Compound  Symmetry  System  Functional  Remark  Result
monoclinic HfO2  P21/c  Fe on Hf's site, net spin 4 μB at charge 0 and 5 μB at charge -1  r2SCAN  the spin is unsure; the host also self-traps holes; such energies were too low in their lab check  vertical photoionization energy for hole emission from charge state 0 1.72 eV
outward migration of hydrogen at the Al/Sc-terminated (111) surface of Al3Sc  -  weakest-bound of 9 H adatoms per supercell (10.3 atoms/nm²), from its preferred site 2.15 to 4.3 Å below the surface to its preferred subsurface site in the top 2.15 Å, others still adsorbed  BEEF-vdW on rescaled rev-vdW-DF2 geometries  not checked against measurements  overall electronic energy barrier (w/o ZPVE) 0.05 eV
reaction Rh(cod)(Cp)* → Rh(cyclo[CCHCHCHCH])(cod)* + H* on Rh(111) precovered with 1.3 (Cp) per nm²  -  1.57 nm² cell, cod: 1,5-cyclooctadiene  harmonic transition-state theory on r2SCAN+rVV10//rev-vdW-DF2  the same calculation in rev-vdW-DF2 missed its lab check on clean surfaces' barriers; the slab's lower magnetic state isn't used; may be too fast, as any rise to the separated fragments isn't counted  log₁₀ of the forward rate constant kf (s⁻¹) at 200 °C 10.8; log₁₀ of the forward rate constant kf (s⁻¹) at 300 °C 11.1; log₁₀ of the forward rate constant kf (s⁻¹) at 400 °C 11.4
MoS2 nanosheet one layer thick, carrying 0.7 O adatoms per square nanometre  -  1.40 nm² surface cell  rev-vdW-DF2//r2SCAN+rVV10  -  shift of the vacuum level from the unmodified surface, relative to the potential deep in the slab 0.27 eV
gas-phase dissociation SnCl2(NHMe2) → SnCl2 + HNMe2  -  -  B2GP-PLYP-D3(BJ)//ωB97X-D3(BJ)  not checked against measurements  D_0 1.20 eV
reaction Ni(iPr-amd)2* → Ni(CH3CH(CH3)NC(CH2)NCH(CH3)CH3)(iPr-amd)* + H* on Ni/Si-terminated NiSi(111) precovered with 2.6 Si per nm²  -  1.54 nm² cell, iPr-amd: N,N'-diisopropylacetamidinate  rev-vdW-DF2  this method missed its lab check on clean surfaces' barriers; the surface itself rearranges; the layer rearranges into a higher form than its reference, and a lower one may exist  activation barrier relative to the adsorbed reactant 2.52 eV
solid Ru(tmeda)(acac)2  -  molecular crystal, space group P-1, 2 formula units per primitive cell  rev-vdW-DF2  -  average ruthenium–oxygen bond length 2.038 Å; average ruthenium–nitrogen bond length 2.159 Å; shortest nonbonded H...H distance between molecules 2.11 Å; nearest C–H distance between neighboring molecules 2.77 Å; nearest O–H distance between neighboring molecules 2.53 Å
the aqueous reaction H2SO4 + Ta(O)(OH)2(OTa(O)(OH)2) → Ta(O)(OH)2(OS(O)2(OH)) + Ta(O)(OH)3  -  undissociated molecules at 1 mol/L in pure water, no explicit solvent  ωB97M-V/SMD//B3LYP-D4  checked against only a few measurements  free energy of reaction ΔGr (T = 25 °C) -11.3 kJ mol⁻¹; electronic energy of reaction 6.5 kJ mol⁻¹
6.25 cat.% Al + 6.25 cat.% Gd co-doped tetragonal ZrO2 (P42/nmc) with compensating O vacancies on 3.12% of O sites  -  zero external stress, random alloy modelled by one Zr28Al2Gd2O62 SQS  r2SCAN+rVV10  not checked against measurements  mean high-frequency relative permittivity 4.93
CH3CH2CH3* ⟶ CH3CHCH3* + H* at the Al-terminated (110) facet of γ-phase TiAl  -  -  rev-vdW-DF2  not checked against measurements  reaction energy with each species adsorbed separately 0.20 eV
monoclinic ZnGaInO4  P2/m, monoclinic  point defect F_i, Ga and Zn ordered in rows, charge +2, spin 3/2, about Cs symmetry, nucleus: In with 6 O at 2.14 to 2.25 Å, 6.61 Å from the atom with the most spin, mean of 2 alike  PBEsol on HSE06 geometries  -  atomic spin population (Voronoi partitioning) 0.000 electrons
C on Si's site near the interface of nitrided SiO2 on 4H-SiC(11-20)  -  6.8 Å into the 4H-SiC from interface 2, at a site bonded to 4 C  HSE06  one site in one model; shallow levels aren't counted  thermodynamically stable charge state over the entire 4H-SiC band gap 0.00 e
P–Ru pair (neutral atoms, isolated)  -  lowest electronic state found, positive when Ru carries the partial positive charge  scalar-relativistic r2SCAN  -  net electric dipole at a pair distance of 0.2 Å 0.44 D; net electric dipole at a pair distance of 0.25 Å -0.78 D; net electric dipole at a pair distance of 0.3 Å -1.76 D; net electric dipole at a pair distance of 0.35 Å 0.24 D; net electric dipole at a pair distance of 0.4 Å -0.49 D; net electric dipole at a pair distance of 0.45 Å -0.52 D
electron-impact ion-pair formation from gas-phase MoO2Cl giving MoO2⁺ and Cl⁻  -  -  PBE0-D3(BJ)//ωB97X-D3(BJ)  not checked against measurements  Eth (thermochemical, 0 K) 9.69 eV
H-terminated Si(111) (one H per surface Si atom)  -  etch step (*Si)GeBr3 + HF(g) + H2O(g) → *SiH + GeBr3F(g) + H2O(g) (HF breaking the last Ge-Si back bond, with H2O as the proton's relay), 1.15 nm² surface cell  HSE06-D3(BJ)//r2SCAN+rVV10  its k-points omit Γ, so the gap may be too wide  vacuum-aligned lowest unoccupied level of the product slab, free of gaseous products -3.42 eV
bare Ru(0001) slab  -  reaction Hf(NEtMe)4 → Hf(NEtMe)3* + NEtMe* (Hf(NEtMe)4 = tetrakis(ethylmethylamido)hafnium) at a full inhibitor layer of butanethiol (bound by BuSH → C4H9S* + ½ H2; 5.7 per nm²), in-plane cell area 1.57 nm², pressure of the gas 10 Pa  transition-state theory on rev-vdW-DF2//r2SCAN+rVV10  not checked against measurements; a surface atom is drawn up, over an unknown barrier; from a constrained structure, not a true saddle; the final products' energy is unknown; the top may be a constrained point on the way into the layer; with estimated vibrations  log10(r_net / s⁻¹) per site at 150 °C, competing reactions neglected -90.4; log10(r_net / s⁻¹) per site at 250 °C, competing reactions neglected -74.4; log10(r_net / s⁻¹) per site at 350 °C, competing reactions neglected -63.6
Re3N  P-6m2  r2SCAN structure  LAK + Boltzmann transport with a constant mean free path  the same calculation in r2SCAN missed its lab check  ordinary low-field Hall coefficient RH for B ∥ a at 295 K (negative for electrons) 0.180 ×10⁻¹⁰ m³/C; low-field ordinary Hall coefficient RH at 295 K for B ∥ c -1.88 ×10⁻¹⁰ m³/C; direction-averaged ordinary low-field Hall coefficient RH at 295 K (negative for electrons) -0.506 ×10⁻¹⁰ m³/C
ZnTe  F-43m  Sb on Zn's site  r2SCAN+rVV10 with HSE06 band edges  such peaks were too low in GaN  photoluminescence peak energy for radiative recombination of a valence-band hole with the defect in charge state 0 0.89 eV
dangling bond on a Si atom with two Si-Ge bonds and one Si-O bond near the interface of a HfO2/SiO2 gate stack on Si0.75Ge0.25(001) pseudomorphically strained to Si  -  0.4 Å into the Si0.75Ge0.25 from interface 4, the lower (001) face of Si0.75Ge0.25 against SiO2, total charge 0, reaction: Si-H + H2O → Si-OH + H2  HISS  one path at one site in one model; the products have a lower arrangement; not checked against measurements  EFS relative to isolated neutral passivated site + H2O(g) -0.25 eV
gaseous MoCl3Br2⁻  -  triplet, anion of: dibromotrichloromolybdenum  B2GP-PLYP-D3(BJ)//ωB97X-D3(BJ)  the singlet is spin-contaminated, so the true gap is probably about twice this  singlet–triplet splitting ΔEST (singlet minus triplet, no ZPE) 0.45 eV
atomic H on Cu(111)  -  -  optB88-vdW//rev-vdW-DF2  the same calculation in rev-vdW-DF2 missed its lab check  E_form (ref. H2(g)) -0.16 eV
electron-attachment-induced fragmentation of vapor-phase SnBrI3 into SnBrI2⁻ and neutral I  -  -  B2GP-PLYP-D3(BJ)//ωB97X-D3(BJ)  not checked against measurements  Eth (thermochemical, 0 K) -1.61 eV
reaction Mo((CH3)3CN)2(N(CH3)2)2* → Mo(CH3C(CH2)(CH3)N)((CH3)3CN)(N(CH3)2)2* + H* on Mo(110) precovered with 4.6 H per nm²  -  surface cell area 1.75 nm²  harmonic transition-state theory on r2SCAN+rVV10//rev-vdW-DF2  the same calculation in rev-vdW-DF2 missed its lab check on clean surfaces' barriers; may be too fast, as any rise to the separated fragments isn't counted  log₁₀ of the forward rate constant kf (s⁻¹) at 200 °C 5.5; log₁₀ of the forward rate constant kf (s⁻¹) at 300 °C 6.7; log₁₀ of the forward rate constant kf (s⁻¹) at 400 °C 7.6; log10 of the reactive sticking probability at 300 °C, assuming no blocking by the layer 0.0
otherwise H-terminated GaN(0001)  -  reaction CH3* + H* → CH2* + H2(g) (elimination from an adsorbed fragment; the group's H leaves with the other site's H) at two neighbouring top atoms (Ga-CH3 and Ga-H), fractional H surface coverage 0.75, slab supercell with 1.05 nm² surface area per side  ωB97M-V//r2SCAN+rVV10  not checked against measurements  activation energy barrier (Ea) 2.68 eV; energy barrier of the reverse surface reaction, from adsorbed products 0.76 eV